Simulation summary

ZrGeO4 [I41/a]
functional: derived from HSE06, and from the study of self-trapping (r²SCAN, with the carrier's self-interaction removed), with any spin-orbit correction
computed bandgap with any SOC correction, minus the depth of the electron polaron level: 4.26 eV

lithium niobate-type MgTiO₃
functional: derived from HSE06, and from the study of self-trapping (r²SCAN, with the carrier's self-interaction removed), with any spin-orbit correction
computed bandgap with any SOC correction, minus the depth of the electron polaron level: 3.75 eV

MgNb2O6 [Pbcn]
functional: derived from HSE06, and from the study of self-trapping (r²SCAN, with the carrier's self-interaction removed), with any spin-orbit correction
computed bandgap with any SOC correction, minus the depth of the electron polaron level: 3.61 eV

dolomite-type SrSn(BO3)2 [R-3]
functional: derived from HSE06, and from the study of self-trapping (r²SCAN, with the carrier's self-interaction removed), with any spin-orbit correction
computed bandgap with any SOC correction, minus the depth of the electron polaron level: 3.42 eV

K₂ZrO₃ [Pnma]
functional: derived from HSE06, and from the study of self-trapping (r²SCAN, with the carrier's self-interaction removed), with any spin-orbit correction
computed bandgap with any SOC correction, minus the depth of the electron polaron level: 4.28 eV

Ba4Nb2O9 [P63/m]
functional: derived from HSE06, and from the study of self-trapping (r²SCAN, with the carrier's self-interaction removed), with any spin-orbit correction
computed bandgap with any SOC correction, minus the depth of the electron polaron level: 3.34 eV

LN-type ZnTiO₃
functional: derived from HSE06, and from the study of self-trapping (r²SCAN, with the carrier's self-interaction removed), with any spin-orbit correction
computed bandgap with any SOC correction, minus the depth of the electron polaron level: 3.37 eV

tetragonal spinel LiZnNbO₄
functional: derived from HSE06, and from the study of self-trapping (r²SCAN, with the carrier's self-interaction removed), with any spin-orbit correction
computed bandgap with any SOC correction, minus the depth of the electron polaron level: 3.51 eV